First-principles data

Formula  Space group  Case  Functional  Remark  Result  observed
In<sub>2</sub>S<sub>3</sub> (indium sulfide)  Cc, No. 9  -  PBE+D3(BJ)  -  hole effective mass (harmonic mean over directions) 0.633 m_0  -
Al<sub>5</sub>P<sub>4</sub>As  R3m, No. 160  -  r²SCAN  -  hole effective mass (harmonic mean over directions) 0.391 m_0  -
TiHfSr<sub>2</sub>O<sub>6</sub>  C2/m, No. 12  constrained to the Sr<sub>2</sub>HfSnO<sub>6</sub> lattice  r²SCAN  doubtful  hole effective mass (harmonic mean over directions) 1.708 m_0  -
GaAlS<sub>3</sub>  R3c, No. 161  -  RPBE  -  hole effective mass (harmonic mean over directions) 0.650 m_0  -
fluorite-type barium chloride  -  uniaxially strained by +1.5% along [001], zero transverse strain  GLLB-SC  -  hole effective mass (harmonic mean over directions) 1.336 m_0  -
GeZrO<sub>4</sub>  Pmn2<sub>1</sub>, No. 31  -  PBEsol  -  hole effective mass (harmonic mean over directions) 1.766 m_0  -
MgNaBO<sub>3</sub>  C2/c, No. 15  -  PBE+D3(BJ)  -  hole effective mass (harmonic mean over directions) 1.606 m_0  -
SnSi<sub>5</sub>C<sub>6</sub>  P3m1, No. 156  [11-20] axis strained uniaxially by -3%  GFN1-xTB (tight binding)  -  hole effective mass (harmonic mean over directions) 1.160 m_0; total energy per atom referenced to zero strain 11.86 meV/atom; uniaxial stress σ (positive in tension) -11.04 GPa  -
TiSi<sub>4</sub>C<sub>5</sub>  R3m, No. 160  -  GFN1-xTB (tight binding)  -  hole effective mass (harmonic mean over directions) 1.375 m_0  -
Ba2HfPbO6  P4/mmm  -  PBEsol  doubtful  hole effective mass (harmonic mean over directions) 0.858 m_0  -
SrFBr  P4/nmm, No. 129  constrained to the SrFCl lattice  LDA (VWN)  -  hole effective mass (harmonic mean over directions) 0.943 m_0  -
K<sub>2</sub>TeOF<sub>4</sub>  Cmcm, No. 63  -  PBEsol  doubtful  hole effective mass (harmonic mean over directions) 5.773 m_0  -
15R-silicon carbide  -  +1% (0001) biaxial strain  BLYP+D3(BJ)  -  hole effective mass (harmonic mean over directions) 0.551 m_0  unstrained SiC (phase not stated): hole mass = 1 m_e
B1 gallium nitride  -  [111] axis strained uniaxially by -0.8%  r²SCAN  -  hole effective mass (harmonic mean over directions) 0.638 m_0; total energy per atom referenced to zero strain 0.936 meV/atom; uniaxial stress σ (positive in tension) -4.092 GPa  unstrained GaN (P63mc): hole mass = 0.6 m_e (density-of-states)
Cu4ClI3  Cm  -  PBE  -  hole effective mass (harmonic mean over directions) 0.498 m_0  -
ScInO<sub>3</sub>  R32, No. 155  -  PBEsol  doubtful  hole effective mass (harmonic mean over directions) 1.367 m_0  -
PbMgSSe  R3m, No. 160  -  PBE  -  hole effective mass (harmonic mean over directions) 0.297 m_0  -
MoSeTe  P63mc  -  LDA  -  hole effective mass (harmonic mean over directions) 1.169 m_0  -
AlIn<sub>4</sub>P<sub>4</sub>As  Imm2, No. 44  -  LDA  -  hole effective mass (harmonic mean over directions) 0.139 m_0; G<sub>VRH</sub> 34.91 GPa; E<sub>VRH</sub> 90.09 GPa; Poisson's ratio ν<sub>H</sub> in the Hill approximation 0.290; calculated Vickers hardness (empirical relation) 5.271 GPa  -
GeSiO4  Cc  -  LDA  doubtful  hole effective mass (harmonic mean over directions) 6.960 m_0  -
ScGa<sub>3</sub>O<sub>6</sub>  R-3, No. 148  R-3 atomic arrangement with 50% mixed pairs  PBE  doubtful  hole effective mass (harmonic mean over directions) 2.093 m_0  -
NaCrO<sub>2</sub> (sodium chromite)  C2/m, No. 12  under biaxial strain of -4.5% in the (001) plane, other dimensions fixed  PBEsol  -  hole effective mass (harmonic mean over directions) 2.081 m_0; max. atomic spin moment m<sub>s</sub> 2.564 Bohr magnetons; total energy per atom referenced to zero strain 48.18 meV/atom; average in-plane normal stress (+ tensile, − compressive) -18.24 GPa  -
GaLuO3  C2/m  -  PBE  -  hole effective mass (harmonic mean over directions) 2.401 m_0  -
Zn<sub>2</sub>CdMgO<sub>4</sub>  R3m, No. 160  under biaxial strain of +1.5% in the (0001) plane, other dimensions fixed  PBE  -  hole effective mass (harmonic mean over directions) 0.559 m_0; total energy per atom referenced to zero strain 4.207 meV/atom; average in-plane normal stress (+ tensile, − compressive) 3.505 GPa  -
Mg<sub>2</sub>Cd<sub>2</sub>S<sub>3</sub>Te  P3m1, No. 156  -  PBEsol  -  hole effective mass (harmonic mean over directions) 0.288 m_0  -
Y2TaAsO8  Cm  -3% biaxial strain in the (100) plane  PBE  doubtful  hole effective mass (harmonic mean over directions) 3.804 m_0  -
CdGa2GeN4  I-4  -1.5% biaxial strain in the (001) plane  PBEsol  doubtful  hole effective mass (harmonic mean over directions) 0.306 m_0  -
anhydrite (calcium sulfate)  -  under biaxial strain of +1% in the (100) plane, other dimensions fixed  PBEsol  doubtful  hole effective mass (harmonic mean over directions) 3.617 m_0  -
NbBiPb<sub>2</sub>O<sub>6</sub>  Amm2, No. 38  -1% (010) biaxial strain  optB86b-vdW  -  hole effective mass (harmonic mean over directions) 0.658 m_0  -
InScN<sub>2</sub>  Fd-3m, No. 227  -  PW91  -  hole effective mass (harmonic mean over directions) 0.644 m_0  -
AlBN<sub>2</sub>  R3m, No. 160  -1% (0001) biaxial strain  PBE  doubtful  hole effective mass (harmonic mean over directions) 0.719 m_0  -
GeO<sub>2</sub> (germanium dioxide)  C2/c, No. 15  -  r²SCAN  doubtful  hole effective mass (harmonic mean over directions) 5.102 m_0  -